DFT results

We ran PET-MAD-S 1.6 (machine-learned potential) on Sc5GeTe4 (I4/m) and found that its frequency of the lowest Γ-point optical mode (negative values denote imaginary frequencies) is 61.03 cm-1.
When Mg3Pb3S2Se4 (Cm) is calculated with SevenNet-l3i5 (machine-learned potential), the frequency of the lowest Γ-point optical mode (negative values denote imaginary frequencies) is 16.86 cm-1.
We ran DFT-PBEsol on LiPdV2 (P4/mmm) and found that its frequency of the lowest Γ-point optical mode (negative values denote imaginary frequencies) is 107.9 cm-1.
When FeIr4Ru (P2/m) is calculated with PET-OMat-S (machine-learned potential), the frequency of the lowest Γ-point optical mode (negative values denote imaginary frequencies) is 84.55 cm-1.